Calculated properties

According to PBEsol on HSE06 geometries, interstitial O in hexagonal La2O3 in P-3m1 (charge +1, spin 1/2, about Ci symmetry, nucleus: La with 7 O at 2.29 to 2.73 Å, 2.6 Å from the atom with the most spin, mean of 2 alike) (remark: this charge is never the stable one; the isotropic part lacks core polarization) has an isotropic ¹³⁹La hyperfine coupling a of -5.01 MHz and an axial ¹³⁹La hyperfine coupling b (A∥ = a + 2b) of 3.75 MHz.